Relaxed structures from a DFT study of O on Si's site at the double Shockley stacking fault (6,2) on (0001) in SiC (P63mc); 4H polytype

They can include metastable forms, forms that only their symmetry keeps from distorting, and reference structures, such as a clean host or a free molecule. Many lattices were held, and may come from another functional. Learned potentials proposed many of the starting structures, and made any amorphous part.

A periodic cell with the fault and a point defect at one site (144 C, 1 O and 143 Si atoms), relaxed in r2SCAN:
288
Lattice="9.2277 -5.3276 0 0 10.6552 0 -1.538 0.8879 30.1994" pbc="T T T"
Si 4.608 -2.658 0.008
Si 7.688 -2.658 0.014
Si 2.99 0.02 0.015
Si 6.122 0.01 0.007
Si 7.715 2.632 0.014
Si 1.541 2.67 0.015
Si 4.62 2.67 0.008
Si 0 5.306 0.006
Si 3.107 5.337 0.007
Si 6.238 5.348 0.016
Si 1.514 7.959 0.014
C 4.612 -2.66 1.893
C 7.685 -2.655 1.9
C 3.062 0.002 1.894
C 6.143 0.003 1.892
C 1.543 2.672 1.9
C 4.616 2.668 1.893
C 7.694 2.658 1.894
C 0 5.322 1.894
C 3.086 5.331 1.892
C 6.167 5.33 1.894
C 1.535 7.985 1.894
C 0.001 -0.001 2.106
Si 7.685 -4.424 2.531
Si 6.149 -1.771 2.527
Si 1.544 0.903 2.531
Si 4.608 0.891 2.522
Si 7.688 0.882 2.525
Si 0.001 3.551 2.53
Si 3.08 3.557 2.527
Si 6.158 3.552 2.525
Si 1.54 6.21 2.525
Si 4.621 6.219 2.522
Si 0.001 8.865 2.537
Si 3.07 8.879 2.525
C 7.684 -4.431 4.434
C 3.074 -1.775 4.418
C 6.15 -1.772 4.419
C 1.545 0.896 4.434
C 4.613 0.889 4.416
C 7.689 0.886 4.418
C 0.001 3.552 4.423
C 3.079 3.555 4.42
C 6.155 3.552 4.418
C 1.54 6.213 4.418
C 4.616 6.216 4.416
C 0.001 8.867 4.435
Si 4.614 -2.663 5.043
Si 7.688 -2.658 5.049
Si 0.001 0 5.038
Si 3.078 0.001 5.046
Si 6.15 0.001 5.043
Si 1.541 2.669 5.049
Si 4.615 2.665 5.043
Si 7.689 2.66 5.049
Si 0 5.328 5.044
Si 3.079 5.329 5.043
Si 6.151 5.329 5.046
Si 1.54 7.988 5.049
C 4.614 -2.664 6.929
C 7.69 -2.661 6.933
C 0 0 6.929
C 3.077 0 6.932
C 6.151 0.001 6.93
C 1.538 2.666 6.934
C 4.614 2.664 6.929
C 7.688 2.663 6.933
C 0 5.329 6.93
C 3.077 5.329 6.93
C 6.151 5.327 6.932
C 1.54 7.99 6.933
Si 6.152 -3.551 7.562
Si 1.538 -0.887 7.562
Si 4.615 -0.888 7.562
Si 7.69 -0.886 7.563
Si 0 1.776 7.562
Si 3.076 1.776 7.562
Si 6.151 1.776 7.563
Si 1.538 4.442 7.563
Si 4.613 4.439 7.562
Si 7.691 4.44 7.562
Si 0 7.104 7.563
Si 3.077 7.104 7.563
C 6.152 -3.552 9.454
C 1.538 -0.888 9.454
C 4.614 -0.888 9.454
C 7.69 -0.887 9.455
C 0 1.776 9.454
C 3.076 1.776 9.454
C 6.151 1.776 9.455
C 1.538 4.441 9.455
C 4.613 4.439 9.454
C 7.69 4.44 9.454
C 0 7.104 9.455
C 3.077 7.103 9.455
Si 4.614 -2.664 10.08
Si 7.69 -2.664 10.079
Si 0 0 10.079
Si 3.076 0 10.079
Si 6.152 0 10.08
Si 1.538 2.664 10.079
Si 4.613 2.664 10.079
Si 7.689 2.664 10.079
Si 0 5.328 10.08
Si 3.076 5.328 10.08
Si 6.152 5.328 10.079
Si 1.538 7.992 10.079
C 4.614 -2.664 11.966
C 7.69 -2.664 11.965
C 0 0 11.965
C 3.076 0 11.965
C 6.152 0 11.966
C 1.538 2.664 11.965
C 4.614 2.664 11.966
C 7.69 2.664 11.965
C 0 5.328 11.966
C 3.076 5.328 11.966
C 6.152 5.327 11.965
C 1.538 7.991 11.965
Si 7.69 -4.44 12.592
Si 3.076 -1.776 12.592
Si 6.152 -1.776 12.592
Si 1.538 0.888 12.592
Si 4.614 0.888 12.592
Si 7.69 0.888 12.592
Si 0 3.552 12.592
Si 3.076 3.552 12.592
Si 6.152 3.552 12.592
Si 1.538 6.215 12.592
Si 4.614 6.215 12.592
Si 0 8.879 12.592
C 7.69 -4.44 14.479
C 3.076 -1.776 14.479
C 6.152 -1.776 14.479
C 1.538 0.888 14.479
C 4.614 0.888 14.479
C 7.69 0.888 14.479
C 0 3.552 14.479
C 3.076 3.552 14.479
C 6.152 3.552 14.479
C 1.538 6.215 14.479
C 4.614 6.215 14.479
C 0 8.879 14.479
Si 6.152 -3.552 15.105
Si 1.538 -0.888 15.105
Si 4.614 -0.888 15.105
Si 7.69 -0.888 15.105
Si 0 1.776 15.105
Si 3.076 1.776 15.105
Si 6.152 1.776 15.105
Si 1.538 4.439 15.105
Si 4.614 4.439 15.105
Si 7.69 4.44 15.105
Si 0 7.104 15.105
Si 3.076 7.103 15.105
C 6.152 -3.552 16.993
C 1.538 -0.888 16.992
C 4.614 -0.888 16.992
C 7.69 -0.888 16.992
C 0.001 1.775 16.992
C 3.077 1.775 16.992
C 6.152 1.776 16.992
C 1.538 4.439 16.992
C 4.614 4.439 16.992
C 7.69 4.439 16.992
C 0 7.103 16.992
C 3.076 7.103 16.992
Si 4.614 -2.664 17.618
Si 7.69 -2.664 17.618
Si 0.001 -0.001 17.618
Si 3.076 -0.001 17.618
Si 6.152 0 17.618
Si 1.538 2.663 17.618
Si 4.614 2.663 17.618
Si 7.69 2.664 17.618
Si 0 5.327 17.618
Si 3.076 5.327 17.618
Si 6.152 5.327 17.618
Si 1.538 7.991 17.618
C 4.614 -2.665 19.506
C 7.69 -2.664 19.505
C 0.001 -0.001 19.505
C 3.077 -0.001 19.506
C 6.152 0 19.505
C 1.539 2.663 19.506
C 4.614 2.663 19.506
C 7.69 2.663 19.506
C 0.001 5.327 19.505
C 3.076 5.327 19.505
C 6.152 5.327 19.506
C 1.539 7.991 19.505
Si 7.69 -4.441 20.13
Si 3.076 -1.777 20.132
Si 6.152 -1.776 20.131
Si 1.539 0.887 20.131
Si 4.614 0.887 20.131
Si 7.69 0.887 20.131
Si 0.001 3.551 20.131
Si 3.077 3.551 20.132
Si 6.152 3.551 20.132
Si 1.539 6.215 20.132
Si 4.614 6.214 20.131
Si 0.001 8.878 20.132
C 7.69 -4.441 22.016
C 6.152 -1.776 22.016
C 1.539 0.886 22.017
C 4.614 0.887 22.018
C 7.69 0.887 22.017
C 6.152 3.55 22.019
C 0.001 3.551 22.016
C 3.077 3.55 22.018
C 1.539 6.215 22.018
C 4.614 6.214 22.017
C 0.001 8.877 22.018
C 3.076 8.878 22.018
Si 6.151 -3.552 22.645
Si 4.613 -0.888 22.648
Si 7.69 -0.889 22.647
Si 0.002 1.775 22.645
Si 6.152 1.773 22.65
Si 1.54 4.439 22.648
Si 4.614 4.438 22.65
Si 7.69 4.438 22.647
Si 0.001 7.101 22.649
Si 1.539 9.766 22.65
Si 3.076 1.774 22.651
Si 3.077 7.102 22.651
C 6.151 -3.552 24.535
C 4.611 -0.887 24.539
C 7.69 -0.891 24.538
C 0.002 1.776 24.535
C 3.073 1.774 24.545
C 6.152 1.77 24.542
C 1.541 4.44 24.539
C 4.615 4.437 24.543
C 7.69 4.439 24.539
C 0.001 7.098 24.542
C 3.079 7.102 24.545
C 1.537 9.765 24.543
Si 7.69 -4.435 25.152
Si 3.077 -1.777 25.168
Si 6.149 -1.776 25.161
Si 1.534 0.886 25.167
Si 4.611 0.886 25.17
Si 7.69 0.881 25.168
Si 6.154 3.546 25.162
Si 0.004 3.552 25.161
Si 3.076 3.551 25.168
Si 1.541 6.213 25.17
Si 4.619 6.214 25.167
Si -0.001 8.874 25.162
C 7.69 -4.426 27.037
C 6.145 -1.774 27.039
C 6.157 3.544 27.047
C 0.008 3.553 27.039
C -0.004 8.872 27.047
C 3.076 -1.777 27.056
C 1.526 0.884 27.06
C 4.607 0.887 27.059
C 7.69 0.877 27.056
C 3.076 3.551 27.056
C 1.546 6.214 27.059
C 4.627 6.212 27.06
Si 4.62 -2.662 27.686
Si 7.69 -2.647 27.684
Si 3.063 0 27.688
Si 6.146 -0.006 27.689
Si 7.69 2.65 27.682
Si 1.532 2.665 27.686
Si 4.614 2.665 27.684
Si 0.006 5.322 27.689
Si 3.09 5.327 27.688
Si 6.181 5.324 27.66
Si 1.538 7.992 27.684
Si -0.029 10.651 27.66
C 7.69 -2.461 29.514
C 4.619 -2.655 29.58
C 3.017 0.008 29.582
C 6.125 0.013 29.583
C 7.69 2.629 29.577
C 1.534 2.672 29.58
C 4.616 2.676 29.578
C 0.028 5.341 29.583
C 3.136 5.336 29.582
C 6.293 5.292 29.563
C 1.536 8.004 29.578
C -0.14 10.62 29.563
O 7.689 5.896 30.048
